When RbKAu2 in #225 (3 GPa) is calculated with DFT (PBEsol), the minimum optical phonon frequency ω_min at the Γ point (imaginary modes negative) is 43.94 1/cm.

When CdSnO3 in #155 is calculated with SevenNet-l3i5 (machine-learned potential), the minimum optical phonon frequency ω_min at the Γ point (imaginary modes negative) is 69.46 1/cm.

In the lab, unstrained Si3N4 (amorphous) shows an electronic permittivity of 3.8. In the lab, unstrained Si3N4 (phase not stated) shows a refractive index of 2 (at 500 nm). When willemite-II Si3N4 (applied [001]–[110] shear of +1.12%) is calculated with DFT (PBE), the minimum optical phonon frequency ω_min at the Γ point (imaginary modes negative) is 276.4 1/cm, the average high-frequency dielectric constant is 4.693 and the mean long-wavelength refractive index is 2.166.

We ran DFT (PBEsol) on BaAl4 in #139 and found that its minimum optical phonon frequency ω_min at the Γ point (imaginary modes negative) is 78.32 1/cm.

When Zn2PCl in P-4m2 is calculated with DFT (PBE), the minimum optical phonon frequency ω_min at the Γ point (imaginary modes negative) is -139.4 1/cm.

We ran DFT (PBE) on Ce2SnSiO8 in #119 and found that its minimum optical phonon frequency ω_min at the Γ point (imaginary modes negative) is 82.20 1/cm.

We ran r2SCAN meta-GGA on In4P2AsSb in P-4m2 and found that its minimum optical phonon frequency ω_min at the Γ point (imaginary modes negative) is 42.37 1/cm.

We ran MACE-MPA-0 (machine-learned potential) on Cu2TeSe in #187 (remark: doubtful: it relaxed to a cell whose proportions differ from the given one's by over 8%) and found that its minimum optical phonon frequency ω_min at the Γ point (imaginary modes negative) is 72.31 1/cm.

We ran DFT (PBEsol) on TiSi2O6 in #5 and found that its minimum optical phonon frequency ω_min at the Γ point (imaginary modes negative) is 74.51 1/cm, its average high-frequency dielectric constant is 2.887 and its mean long-wavelength refractive index is 1.699.

In the lab, unstrained SiO2 (quartz, P3121) shows a refractive index of 1.544 (at 589 nm, birefringent) and a size of the birefringence of 0.009 (amethyst quartz). In the lab, unstrained SiO2 (α-quartz, P3121) shows an electronic permittivity of 2.4. When α-quartz SiO2 in P3221 (+1% biaxial strain in the (0001) plane) is calculated with PBEsol+D3(BJ)-ATM, the minimum optical phonon frequency ω_min at the Γ point (imaginary modes negative) is 123.3 1/cm, the average high-frequency dielectric constant is 2.521, the mean long-wavelength refractive index is 1.588 and the extraordinary minus ordinary refractive index is 0.008.

When In2GaAs3 in #119 (-2.4% biaxial strain parallel to (001), zero out-of-plane strain) is calculated with PET-OMat-S (machine-learned potential), the minimum optical phonon frequency ω_min at the Γ point (imaginary modes negative) is 44.45 1/cm.

We ran DFT (PBEsol) on VN in #194 (ε_biax = -0.5% in the (0001) plane) and found that its minimum optical phonon frequency ω_min at the Γ point (imaginary modes negative) is 263.1 1/cm.

We ran GFN1-xTB (tight binding) on ZrTi6N7 in #12 and found that its minimum optical phonon frequency ω_min at the Γ point (imaginary modes negative) is 126.2 1/cm.

Measurements on unstrained BN (cubic, F-43m) find an electronic permittivity of 4.5 (300 K). We ran DFT (PBE) on BN in F-43m (-2.4% biaxial strain in the (001) plane, other dimensions held) and found that its minimum optical phonon frequency ω_min at the Γ point (imaginary modes negative) is 1081 1/cm and its average high-frequency dielectric constant is 4.563.

When GaAlBAs3 in P3m1 is calculated with PET-MAD-S 1.6 (machine-learned potential), the minimum optical phonon frequency ω_min at the Γ point (imaginary modes negative) is 47.32 1/cm.

We ran rVV10 on litharge-type SnO (ε_biax = +2% in the (001) plane) and found that its minimum optical phonon frequency ω_min at the Γ point (imaginary modes negative) is 103.1 1/cm.

We ran vdW-DF2 on PdFe2 in #71 (remark: doubtful: it relaxed to a cell whose proportions differ from the given one's by over 8%) and found that its minimum optical phonon frequency ω_min at the Γ point (imaginary modes negative) is 125.8 1/cm.

When MgGeZn2O4 in #46 is calculated with MACE-MPA-0 (machine-learned potential), the minimum optical phonon frequency ω_min at the Γ point (imaginary modes negative) is -227.3 1/cm.

We ran SevenNet-l3i5 (machine-learned potential) on BaAlGaO3F2 in #190 and found that its minimum optical phonon frequency ω_min at the Γ point (imaginary modes negative) is -37.27 1/cm.

When Zr3TiZnAl3 in Pm is calculated with PET-OMat-S (machine-learned potential), the minimum optical phonon frequency ω_min at the Γ point (imaginary modes negative) is 71.11 1/cm.

When In6AlAs5Sb2 in #8 is calculated with PET-OMat-S (machine-learned potential), the minimum optical phonon frequency ω_min at the Γ point (imaginary modes negative) is 35.57 1/cm.

We ran PET-MAD-S 1.6 (machine-learned potential) on PbHfSb2S2 in #99 and found that its minimum optical phonon frequency ω_min at the Γ point (imaginary modes negative) is -74.10 1/cm.

When Pb2TiSnO6 in #25 (using the Ba2TiSnO6 cell parameters) is calculated with DFT (PBE), the minimum optical phonon frequency ω_min at the Γ point (imaginary modes negative) is -117.3 1/cm, the average high-frequency dielectric constant is 6.314 and the mean long-wavelength refractive index is 2.513.

When cubic perovskite CaZrO3 is calculated with DFT (PBE), the minimum optical phonon frequency ω_min at the Γ point (imaginary modes negative) is -167.9 1/cm.

We ran DFT (PBE) on In4As3P in #215 (+2.4% biaxial strain parallel to (001), zero out-of-plane strain) and found that its minimum optical phonon frequency ω_min at the Γ point (imaginary modes negative) is 54.55 1/cm.

When PtMg2 in Fm-3m is calculated with DFT (PBEsol), the minimum optical phonon frequency ω_min at the Γ point (imaginary modes negative) is 202.2 1/cm.

We ran SevenNet-0 (machine-learned potential) on alpha-PbO2-type SnO2 in #60 and found that its minimum optical phonon frequency ω_min at the Γ point (imaginary modes negative) is 123.2 1/cm.

We ran DFT (PBE) on chalcopyrite CuGaSe2 (6 GPa) and found that its minimum optical phonon frequency ω_min at the Γ point (imaginary modes negative) is 51.69 1/cm.

We ran PBE+D3(BJ) on MoCrS4 in #187 and found that its minimum optical phonon frequency ω_min at the Γ point (imaginary modes negative) is 37.89 1/cm.

When SnZnSeTe in P3m1 is calculated with WC, the minimum optical phonon frequency ω_min at the Γ point (imaginary modes negative) is 18.50 1/cm.

We ran DFT (PBEsol) on CdHg3Te4 in #115 (applied [100]–[001] shear of +4.5%) and found that its minimum optical phonon frequency ω_min at the Γ point (imaginary modes negative) is 18.77 1/cm.

We ran PBE+D3(BJ) on In2SeS in #164 and found that its minimum optical phonon frequency ω_min at the Γ point (imaginary modes negative) is 19.23 1/cm.